{"formula": "aqueous-phase reaction of Y(OH)₂(OYF₂(H₂O))(H₂O) with H₂O₂ to give YF₂(OOH)(H₂O) and Y(OH)₃(H₂O)", "case": "1 M undissociated species in pure water, implicit solvent only", "xc": "ωB97M-V/C-PCM//B3LYP-D4", "remark": "checked against only a few measurements", "Gibbs free energy change for the reaction at 25 °C [kJ mol⁻¹]": 26.5}
{"formula": "reaction between Si(CH₃)(OSiH₃)₃ and H₂SO₄ in aqueous solution giving Si(CH₃)(OSiH₃)₂(OS(O)₂(OH)) and SiH₃(OH)", "case": "1 M undissociated species in pure water, implicit solvent only", "xc": "r2SCAN-D4/SMD//B3LYP-D4", "remark": "checked against only a few measurements", "Gibbs free energy change for the reaction at 25 °C [kJ mol⁻¹]": 17.3}
{"formula": "aq. reaction producing SiHF(SiH₃)(OSiH₃) + SiH₄ from HF + SiH(SiH₃)₂(OSiH₃)", "case": "1 M undissociated species in pure water, implicit solvent only", "xc": "PBE0-D3(BJ)/SMD//B3LYP-D4", "remark": "checked against only a few measurements; the continuum hydrates HF too weakly", "Gibbs free energy change for the reaction at 25 °C [kJ mol⁻¹]": -117.6}
{"formula": "the aqueous reaction SiF2(SiH3)2 + H2O2 → SiF2(SiH3)(OSiH3) + H2O", "case": "undissociated molecules at 1 mol/L in pure water, no explicit solvent", "xc": "DLPNO-CCSD(T)/CBS//B3LYP-D4 plus ωB97M-V/SMD solvation", "remark": "checked against only a few measurements", "Gibbs free energy change for the reaction at 25 °C [kJ mol⁻¹]": -560.7}